First-principles data

- Pt [Fm-3m]: PBE (remark: doubtful) mean density of states in a window of roughly ±0.4 eV centred on EF 1.476 states/eV per atom
- thortveitite-type Y2Si2O7: LDA theoretical smallest direct gap 4.773 eV
- Re2N [P63/mmc], (10-10) surface, 5.0 Å film: revPBE (remark: doubtful: it includes the strain energy of another functional's geometry) surface formation energy 1.72 J/m²
- Fe2CoO3, (001) film, about 13 Å thick: PBEsol a-axis lattice constant 2.997 Å, mean nearest-neighbor separation 2.071 Å, thickness t measured between outermost atomic centres 10.78 Å